{"formula": "Ta2ZrB6", "sg": "#166", "xc": "GGA-PBE", "remark": "doubtful", "ΔH_mix relative to ZrB2 (P6/mmm) and TaB2 (P6/mmm) [meV per atom]": -15.75}